Simulation summary

the gas-phase ion-pair formation e⁻ + BuPO3H2 → CH3CH2CH2CH2P(O)OH⁺ + OH⁻ + e⁻, parent molecule: butylphosphonic acid by B2GP-PLYP-D3(BJ)//ωB97X-D3(BJ) (remark: not checked against measurements) -> thermodynamic energy threshold E$_{thr}$ at 0 K 10.39 eV
gas-phase dissociative ionization e⁻ + InMe(iBu) → InMe⁺ + iBu + 2 e⁻ by CCSD(T)//ωB97X-D3(BJ) (remark: not checked against measurements) -> thermodynamic energy threshold E$_{thr}$ at 0 K 8.37 eV
gas-phase NH$_{2}$⁺ formation via e⁻ + IrF(NH$_{2}$) → IrF + NH$_{2}$⁺ + 2e⁻ by r²SCAN-D4//ωB97X-D3(BJ) (remark: not checked against measurements; includes a large, rough spin-orbit shift; a ground state's spin is unsure) -> thermodynamic energy threshold E$_{thr}$ at 0 K 14.88 eV
gas-phase dissociative electron attachment e⁻ + Zr(NH2)(NMe2) → Zr(NMe2) + NH2⁻ by ωB97M-V//ωB97X-D3(BJ) (remark: not checked against measurements; a ground state's spin is unsure; spin-contaminated) -> thermodynamic energy threshold E$_{thr}$ at 0 K 3.58 eV
the gas-phase dissociative ionization e⁻ + ZrCl(OH) → Zr(OH)⁺ + Cl + 2 e⁻ by PBE0-D3(BJ)//ωB97X-D3(BJ) (remark: not checked against measurements; a ground state's spin is unsure) -> thermodynamic energy threshold E$_{thr}$ at 0 K 11.35 eV
gas-phase ion-pair process e⁻ + Ir(OH)$_{2}$ → Ir(OH)⁺ + OH⁻ + e⁻ by PBE0-D3(BJ)//ωB97X-D3(BJ) (remark: not checked against measurements; a ground state's spin is unsure) -> thermodynamic energy threshold E$_{thr}$ at 0 K 11.00 eV
gas-phase dissociative electron attachment e⁻ + SnMe3(OMe) → SnMe2(OMe)⁻ + CH3 by ωB97M-V//ωB97X-D3(BJ) (remark: not checked against measurements) -> thermodynamic energy threshold E$_{thr}$ at 0 K 1.00 eV
the gas-phase dissociative ionization e⁻ + TaOBr2 → TaOBr + Br⁺ + 2 e⁻ by ωB97M-V//ωB97X-D3(BJ) (remark: not checked against measurements; a ground state's spin is unsure) -> thermodynamic energy threshold E$_{thr}$ at 0 K 16.24 eV
process e⁻ + WCl(OH) → WCl⁻ + OH (DEA, gas phase) by B2GP-PLYP-D3(BJ)//ωB97X-D3(BJ) (remark: not checked against measurements; a ground state's spin is unsure) -> thermodynamic energy threshold E$_{thr}$ at 0 K 3.72 eV
the gas-phase dissociative electron attachment e⁻ + iPr-amd → (CH3)2CHNC(CH3)NC(CH3)2 + H⁻, parent molecule: the neutral radical of the N,N'-diisopropylacetamidinato ligand by r²SCAN-D4//ωB97X-D3(BJ) (remark: not checked against measurements) -> thermodynamic energy threshold E$_{thr}$ at 0 K 0.78 eV
the gas-phase dissociative electron attachment e⁻ + RuOCl3 → RuOCl2⁻ + Cl by ωB97M-V//ωB97X-D3(BJ) (remark: not checked against measurements) -> thermodynamic energy threshold E$_{thr}$ at 0 K -0.96 eV
the gas-phase dissociative electron attachment e⁻ + Mo(CO)2(N2) → Mo(CO)(N2)⁻ + CO by ωB97M-V//ωB97X-D3(BJ) (remark: not checked against measurements; the double hybrid and the other functionals disagree; a ground state's spin is unsure; spin-contaminated) -> thermodynamic energy threshold E$_{thr}$ at 0 K 1.28 eV
the gas-phase dissociative ionization e⁻ + AsMe2Ph → AsMe2 + Ph⁺ + 2 e⁻ by PBE0-D3(BJ)//ωB97X-D3(BJ) (remark: not checked against measurements) -> thermodynamic energy threshold E$_{thr}$ at 0 K 11.38 eV
gas-phase ion-pair formation e⁻ + Mo(NtBu)F2 → Mo(NtBu)F⁺ + F⁻ + e⁻ by ωB97M-V//ωB97X-D3(BJ) (remark: not checked against measurements) -> thermodynamic energy threshold E$_{thr}$ at 0 K 9.50 eV
gas-phase dissociative ionization e⁻ + Cu(acac) → Cu⁺ + acac + 2 e⁻, acac: acetylacetonato by B2GP-PLYP-D3(BJ)//ωB97X-D3(BJ) (remark: not checked against measurements) -> thermodynamic energy threshold E$_{thr}$ at 0 K 11.36 eV
gas-phase dissociative electron attachment e⁻ + ZrCl(OMe)2 → ZrCl(OMe)⁻ + OCH3 by B2GP-PLYP-D3(BJ)//ωB97X-D3(BJ) (remark: not checked against measurements) -> thermodynamic energy threshold E$_{thr}$ at 0 K 4.27 eV